Simulation summary

| crystal | symmetry | system | theory | calculated bandgap energy [eV] | expt. |
|---|---|---|---|---|---|
| Sn3Ge | Cc | - | GGA-PBEsol | 0.00 | - |
| PbBi intermetallic | No. 123 | (110) surface plane, 7.3 Å film | GGA-PBEsol | 0.00 | - |
| rock-salt rubidium bromide | - | - | HSE | 5.49 | band gap 7.2 eV (rock salt, mostly low-temperature values) |
| CsRbO2 | Imm2 | - | HSE03 | 3.01 | - |
| K4Ag2NbVS8 | F222 | - | GGA-PBE | 1.41 | - |
| ordered InSe₀.₅S₀.₅ | No. 31 | - | GGA-PBE | 1.25 | - |
| ReRu intermetallic | No. 166 | (112̄0) surface plane, 8.1 Å film | LDA (VWN) | 0.00 | - |
| zirconium titanium carbide (ZrTi₂C) | No. 194 | - | GGA-PBEsol | 0.00 | - |